Calculated properties

TASK on r2SCAN geometries run on ZnTe (F-43m) with I replacing 3.12% of the Te atoms (5.6×10²⁰ cm⁻³), periodic dopant array, charge state q = 0, cell fixed to the undoped r2SCAN+rVV10 lattice, no SOC (remark: not checked against measurements) finished: v_doped/v_undoped (band velocity at the Fermi surface, supercell folding corrected) = 0.97, spectral weight of the unfolded band at the Fermi surface = 96 %, site-projected band weight on I (Fermi surface) = 2.5 %, band weight on replaced host atom (undoped, at FS) = 1.4 %
r2SCAN on r2SCAN+rVV10 geometries run on 2H-stacked MoS₂ (P63/mmc) in which tellurium substitutes for 2.08% of the sulfur atoms (impurity density 7.7×10²⁰ cm⁻³), layered bulk, periodic dopants (q = 0), undoped r2SCAN+rVV10 cell, w/o SOC (remark: not checked against measurements) finished: conduction electron group velocity as a fraction of the undoped band's at the filling level for one electron per dopant atom, corrected for folding by the dopant superlattice = 1.07, Bloch character of the unfolded conduction band at the filling level for one electron per dopant atom = 92 %, contribution of tellurium orbitals to the conduction band at the hypothetical Fermi surface for one electron per dopant = 1.0 %, projection of the pristine host conduction band onto the atom the dopant replaces, at the Fermi energy assuming one electron per dopant = 0.6 %